DFT results

clean Co(0001) surface, surface Co atom (bonded to 9 Co, and to 2 C of the adsorbate; 0.2 Å above the adsorbate-free surface's top heavy atom; one of 2 alike) beside intact adsorbed RuCp2, adsorption density 1.19 nm⁻²
functional: RPBE ΔSCF on r2SCAN+rVV10 geometries
remark: its lab check passed, but had no case like this; partly dissociated, with a bond stretched by over 18%; its calibration, in a metal, may not carry over; at best metastable, as a reacted form is lower; about the mean of a spin-split line
core-level Co 2p3/2 binding energy (from the Fermi level, calibrated to one measured line): 778.15 eV